{"formula": "CaS (100) [Fm3̄m]/MoS₂ (0001) [P6₃/mmc] heterojunction", "xc": "r²SCAN+rVV10 with HSE06 band edges", "hole barrier from CaS into MoS₂ [eV]": 0.196, "electron barrier from MoS₂ into CaS [eV]": 2.15}